First-principles data

- SrSi6N8 in Imm2, uniaxially strained by -4.5% along [001]: r2SCAN longest Si bond length in the first coordination shell 1.754 Å, mean lateral strain ε_lat 0.894 %
- ordered Ge0.5Si0.5O2 in C2, at a pressure of 6 GPa: PBEsol longest Si bond length in the first coordination shell 1.632 Å, volume change -17.00 %
- HgSiO3 in C2/m, at a pressure of 4 GPa: PBE longest Si bond length in the first coordination shell 1.874 Å, volume change -4.493 %
- ordered Sn0.5Ge0.25Si0.25O2 in P2/m, under biaxial strain of +2.25% in the (001) plane: PBE longest Si bond length in the first coordination shell 1.933 Å, lattice strain Δd/d_0 of the (001) planes -2.441 %
- C54 titanium disilicide, uniaxially strained by +1.2% along [100]: LDA longest Si bond length in the first coordination shell 2.769 Å, mean lateral strain ε_lat -0.164 %
- Si6C5Ge in Cm, under biaxial strain of -1.5% in the (010) plane: PBEsol longest Si bond length in the first coordination shell 2.240 Å, lattice strain Δd/d_0 of the (010) planes 0.590 %
- WGeSi in Ibam, uniaxially strained by -2.4% along [010]: r2SCAN longest Si bond length in the first coordination shell 2.681 Å, mean lateral strain ε_lat 0.349 %
- Ti2CoPtSi2 in P21/m, uniaxially strained by +1.2% along [100]: PBEsol longest Si bond length in the first coordination shell 2.730 Å, mean lateral strain ε_lat -0.339 %
- ordered WSi1.5Ge0.5 in Amm2, under biaxial strain of +1.6% in the (001) plane: r2SCAN longest Si bond length in the first coordination shell 2.702 Å, lattice strain Δd/d_0 of the (001) planes -0.532 %
- GeSi2 in C2/m, uniaxially strained by +3.6% along [100]: PBEsol longest Si bond length in the first coordination shell 2.424 Å, mean lateral strain ε_lat -0.619 %
- HfZrSi4 in Pmma, +1% biaxial strain in the (010) plane: PBE longest Si bond length in the first coordination shell 2.994 Å, lattice strain Δd/d_0 of the (010) planes -0.690 %
- ordered NiSi0.25Ge0.75 in Pm, under biaxial strain of +2% in the (010) plane: PBE longest Si bond length in the first coordination shell 2.471 Å, lattice strain Δd/d_0 of the (010) planes -2.999 %